First-principles data

DyCuCd [P-62m] / DFT-r2SCAN (remark: 4f moments left out) / magnetic moment: 0.00 μB per atom
In2SnTa2O6 [Cmcm] / r²SCAN+rVV10 / shear modulus: 33 GPa / Young's modulus: 87 GPa